Calculated properties

crystal; system; method; result
CH3C(C)OH adsorbed on the Cu (111) facet; -; rev-vdW-DF2; "shortest interfacial C–Cu bond, adsorbate C to surface Cu 1.94 angstrom; max. C-C bond length (adsorbate) 1.49 angstrom; largest C-H bond length inside the adsorbate 1.10 angstrom; C–O bond length in the adsorbate 1.35 angstrom; O–H bond length in the adsorbate 0.98 angstrom"
HexSH adsorbed on bare Cu2O(111); non-dissociative adsorption, θ = 0.81 nm⁻²; r²SCAN+rVV10; "closest bonding distance of adsorbate C to surface Cu 2.35 angstrom; closest bonding distance of adsorbate S to surface Cu 2.16 angstrom; closest bonding distance of adsorbate H to surface Cu 1.84 angstrom; shortest H-bond distance r(H···O), adsorbate S-H donor 2.23 angstrom; largest C-H bond length change upon adsorption 0.032 angstrom; largest S-C bond length change upon adsorption 0.018 angstrom"